Simulation summary

r2SCAN meta-GGA run on LiMgTi2TaC2O3 (10-2) surface [P21/m, no. 11] finished: work function Φ = 3.29 eV
r2SCAN meta-GGA run on Na2BaO [P4/nmm], (111) surface finished: work function Φ = 2.15 eV
DFT-LDA run on NaCl-type YTe (100) surface finished: work function Φ = 3.37 eV
r2SCAN+rVV10 run on Ba3Bi2O (131) surface [Cmcm, no. 63] finished: work function Φ = 2.64 eV
r2SCAN meta-GGA run on 1T-LiTiS2 (10-10) surface [P-3m1, no. 164] finished: work function Φ = 4.63 eV
r2SCAN meta-GGA run on AgZn3 [P63/mmc], (0001) surface finished: work function Φ = 4.60 eV
r2SCAN+rVV10 run on RuAsSe (100) surface [P21/c, no. 14] finished: work function Φ = 4.99 eV
r2SCAN meta-GGA run on ZrGeSi (130) surface [Cmcm, no. 63] finished: work function Φ = 4.17 eV